Calculated properties

Crystal	Space group	System	Functional	Result
orthorhombic Au₄LaPd₆Sr	Immm, no. 71	-	OFR2	enthalpy of formation -0.56 eV per atom
rhombohedral CMgTi₂	R-3m, no. 166	-	HSEsol	computed band gap Eg 0.00 eV
Zr2SSeTe2	P3m1	at 0.5 GPa	r2SCAN+D3(BJ)	frequency of the lowest Γ-point optical mode (negative values denote imaginary frequencies) 26.14 cm-1
trigonal Ba₂H₆Zn	P-3m1, no. 164	-	SevenNet-0 (machine-learned potential)	enthalpy of formation -0.40 eV per atom
tetragonal Al₃CuNi₂	P4/mmm, no. 123	-	sX-LDA	D(E) averaged from about 0.2 eV below to about 0.2 eV above EF 0.213 states/eV per atom
WTaRuNi	Pmmm	-	PBEsol	frequency of the lowest Γ-point optical mode (negative values denote imaginary frequencies) 101.6 cm-1; dimensionless electron–phonon coupling λel-ph 0.486; 300 K electron mean free path 6.068 nm
rhombohedral Ba₂Br₆KTl	R3, no. 146	-	PET-MAD-S 1.6 (machine-learned potential)	bulk modulus K 16 GPa
GdTeSe2O	P4/nmm	-	PBEsol	D(E) averaged from about 0.2 eV below to about 0.2 eV above EF 0.140 states/eV per atom; near-EF spin polarization 0.42 %; maximum atom-resolved spin moment 6.855 μB